Within r2SCAN, the (001) facet of Ba2CoAuN (P4/mmm) (a half-occupied layer of CoAu termination above Ba2N) is found to have a local magnetic moment of the topmost Co atoms of 1.77 μ_B.
The (0001) surface of Cs2TcF6 (P-3m1) (ending in Cs over 3 F) was studied in r2SCAN, where its local magnetic moment of the topmost Tc atoms equals 1.72 μ_B.
Within r2SCAN, the (001) facet of Sc2FeSi2 (C2/m) (Sc termination above Si) is found to have a local magnetic moment of the topmost Fe atoms of 2.10 μ_B.
Within r2SCAN, the (011) facet of NbCo2B (P21/c) (B termination above Co) is found to have a local magnetic moment of the topmost Co atoms of 1.45 μ_B.